Within r²SCAN, O vacancy with added N near the amorphous SiO2/amorphous InGaZnO4 interface (model 2) (1.2 Å into the amorphous InGaZnO4 from interface 1) (remark: one site in one model; the glass itself may hold the carrier; the same calculation in HSE06 missed its lab check) is found to have a transition level above valence band of amorphous InGaZnO4 (+1/0) of 0.96 eV. an O vacancy near the interface of amorphous Al2O3 on amorphous InGaZnO4 (2.0 Å into the amorphous Al2O3 from interface 1) was studied in TASK (remark: one site in one model; one charge is only metastable; a lower structure may be missing; the same calculation in HSE06 missed its lab check), where its transition level above valence band of amorphous InGaZnO4 (+2/+1) equals 2.71 eV.